crystal	case	method	remark	isotropic ¹H hyperfine coupling [MHz]	principal ¹H hyperfine value (smallest in size) [MHz]	principal ¹H hyperfine value (middle in size) [MHz]	principal ¹H hyperfine value (largest in size) [MHz]
low-density a-InGaZnO4 model with ρ = 4.75 g·cm⁻³	H atom (neighbours In at 1.88 Å (which has 4 O), In at 1.97 Å (4 O); nearest O at 2.73 and 2.85 Å) at an O vacancy holding one H (charge 0; as H on metal; the missing O was bonded to 3 In; nearest metals In at 2.3 Å, In at 2.3 Å, In at 3.0 Å, Zn at 3.2 Å and Ga at 3.2 Å)	HSE06 on r2SCAN geometries	not checked against measurements; a learned potential made the glass; this form is never the stable one in HSE06	56.4	54.5	54.8	60.0